DFT results

- w-AlN, defect pair of a scandium atom occupying an aluminum lattice site and an yttrium atom occupying an aluminum lattice site (ScAl–YAl), charge -1, spin 1/2, about C1 symmetry, nucleus: Sc with 4 N at 2.04 to 2.11 Å, part of the defect and with the most spin: r2SCAN on HSE06 geometries (remark: transition-metal guests' couplings missed their lab check; the orbital term is left out, and may be large) a_iso(⁴⁵Sc) 84.4 MHz, axial anisotropic part b of the scandium-45 hyperfine tensor (A∥ = a + 2b) 33.4 MHz
- ZrHfO₄ (space group Pc), defect pair of an aluminum atom occupying a zirconium lattice site and a scandium atom occupying a hafnium lattice site (AlZr–ScHf), polar orthorhombic phase, Hf and Zr in alternate (001) planes, charge -1, spin 1/2, about C1 symmetry, nucleus: Sc with 7 O at 2.04 to 2.41 Å, part of the defect, 2.41 Å from the atom with the most spin: DD-PBE0 on HSE06 geometries (remark: transition-metal guests' couplings missed their lab check; this charge is never the stable one) a_iso(⁴⁵Sc) -4.49 MHz, axial anisotropic part b of the scandium-45 hyperfine tensor (A∥ = a + 2b) 0.96 MHz